Crystal	Space group	Case	Functional	Remark	Result
sublimation 1/2 Zn2(C6H14NO)2(Et)2(s) → ZnC8H19NO(g) (C6H14NO has SMILES CC([O-])CCN(C)C)	-	2 formula units per primitive cell of the P-1 molecular crystal	r2SCAN-D4//rev-vdW-DF2	the same calculation in rev-vdW-DF2 missed its lab check on differences between like compounds; the volume may be wrong, to judge by measurements	static energy of sublimation ΔE_sub, phonons and molecular vibrations excluded 153.0 kJ mol⁻¹; molar sublimation enthalpy Δ_subH_m(298 K) 148.8 kJ mol⁻¹
single O atom inserted into amorphous Ti35Si22N43	-	mean value for the set of cells	r2SCAN on a learned potential's geometries	a learned potential made the glass; too high, as those sites weren't relaxed in DFT	median energy of its other sites above the most stable 1.97 eV
gaseous RuH2(CO)2	-	name: dicarbonyldihydridoruthenium	ωB97M-V//ωB97X-D3(BJ)	-	GS spin multiplicity 1
C at the coincidence-site interface formed by joining Rh(111) to Ti(0001)	-	energetically preferred site, coverage of one solute per 1.00 nm², surface cells matched 16:13, misorientation 13.9°, Ti in-plane strains 1.6% and 1.6%	r2SCAN meta-GGA	an idealized interface, with no sites tried inside the Ti; a lower structure may exist	nearest Rh neighbor distance of the C solute 2.00 angstrom; nearest Ti neighbor distance of the C solute 2.17 angstrom; Voronoi cell volume of the C solute 9.9 Å³
wurtzite AlN (10-10) slab model (space group P63mc, 6 cation layers, no substrate)	-	2×1 slab, coverage of 2 HCl per 31 Å² on each face	r2SCAN+rVV10	not checked against measurements	average bond length d_avg in cation layer 1 from the surface (mean of both sides of the slab) 1.920 angstrom; average bond length d_avg in cation layer 2 from the surface (mean of both sides of the slab) 1.888 angstrom; average bond length d_avg in cation layer 3 from the surface (mean of both sides of the slab) 1.888 angstrom
HI adsorbed on the Cu (111) facet	-	-	RPBE//rev-vdW-DF2	the same calculation in rev-vdW-DF2 missed its lab check	adsorption energy, with more negative values meaning stronger binding 0.16 eV
gas-phase reaction [LiI]2 → 2 LiI	-	-	a collision-limit estimate on r2SCAN-D4//PBE0-D3(BJ)	not checked against measurements	log10 k_∞ (s⁻¹), upper bound, 200 °C -3.9; log10 k_∞ (s⁻¹), upper bound, 300 °C -0.4; log10 k_∞ (s⁻¹), upper bound, 400 °C 2.0
aqueous [SbF3(OH)3]⁻/[SbF3(OH)]⁻ redox couple (reduction consumes 2 H⁺ and 2 e⁻ and releases 2 H2O)	-	-	ωB97M-V/SMD//B3LYP-D4 with 12 explicit outer waters	the method's mean absolute error on like measurements is 0.19 V	standard reduction potential vs. SHE 0.46 V
beta-silicon nitride	P6_3/m, hexagonal	magnesium–vacancy complex (MgSi–VN), charge -1, Cs symmetry, local vibrational mode: the 2nd highest of 2, mostly of atoms other than the defect's Mg	r2SCAN meta-GGA	may lie within the host's longitudinal optical band	vibrational frequency in the harmonic approximation 1179 cm⁻¹
half-Heusler MgNiBi	F-43m	-	TASK	not checked against measurements	resistivity–mean free path product, constant-λ approximation 11.2 ×10⁻¹⁶ Ω m²
clean Ge(001) 2×1	-	reaction SiH3Cl(g) → SiH2Cl* + H* (dissociative adsorption) at the two atoms of one dimer (bare Ge and bare Ge), A = 2.56 nm² per surface cell	RPBE//r2SCAN+rVV10	not checked against measurements	adsorption energy prior to reaction, negative for binding 0.07 eV; overall reaction energy, from the separated reactants to the product -0.81 eV
the aqueous cleavage of the Si-H bond of SiF3-H by HF	-	3 further explicit waters, etchant at 1 mol/L, associative path	ωB97M-V/SMD//B3LYP-D4	this method missed its lab check	electronic energy of the entrance-channel complex relative to the separated-reactant asymptote -16.6 kJ mol⁻¹; TS1 electronic energy relative to infinitely separated reactants (Si-F bond forming, 2 H transfers) -17.8 kJ mol⁻¹; electronic energy of the first intermediate (adduct) relative to the separated reactants -58.6 kJ mol⁻¹; TS2 electronic energy referenced to the free reactants (Si-O bond-forming step) -28.8 kJ mol⁻¹; relative electronic energy of the second intermediate (adduct, separated reactants set to zero) -42.2 kJ mol⁻¹; electronic energy of the third transition state relative to the separated reactants (Si-H breaks and H transfer) -12.6 kJ/mol
gaseous AlOCl	-	name: chlorooxoaluminium	ωB97M-V without VV10//ωB97X-D3(BJ)	not checked against measurements	orientationally averaged static electronic polarizability 6.52 Å³
Si–O bond cleavage in Si(OH)3-OSiH3 (a cluster model of SiO2) by F⁻ in aqueous solution	-	microsolvated by 2 extra waters, 1 mol/L etchant, associative route	ωB97M-V/SMD//B3LYP-D4	this method missed its lab check; the change with temperature is unreliable	activation free energy at 80 °C (largest rise from the reactants or any earlier minimum) 51.6 kJ mol⁻¹; common logarithm of the transition-state theory (TST) rate per bond per second in 1 molar etchant at 80 °C 5.2
reaction V(NH2)2⁺(g) → V(NH2)⁺(g) + NH2(g)	-	-	ωB97M-V//ωB97X-D3(BJ)	not checked against measurements	ΔE_diss(0 K) 3.25 eV
interstitial H in amorphous In-Ga-Zn oxide (In:Ga:Zn = 2:3:1)	-	174-atom sample no. 6	HSE06 (relaxed in HSE06) + transition-state theory with r2SCAN prefactors	a learned potential made the glass; the activation energy is too high, to judge by measurements	activation energy of diffusion for the defect in the +1 charge state, 100–400 °C 1.40 eV; Arrhenius pre-exponential of the diffusivity as log10(D_0 in cm²/s), q = +1, T = 100–400 °C -2.3